DFT results

## BaGeAs2 (space group I-42d), no spin
GGA-PBE results
average volume per atom: 29.1 Å^3/atom